Crystal  Symmetry  Method  Hole mass (harmonic mean over directions) [m_e]
CsRbCaFI3  Imm2  r2SCAN  1.067